rhombohedral LaFeO3 in R-3c | r2SCAN+U | electron density-of-states effective mass: 25.68 m_0 | closest approach in energy of the next band to the lowest conduction band in the vicinity of the CBM: 0.03 eV | effective electron mass m_n* in the direction of lowest mass: 14.77 m_0 | electron effective mass in the heaviest direction: 19.19 m_0 | energy separation to the next conduction band at the CBM: 0.06 eV | hole density-of-states effective mass: 3.49 m_0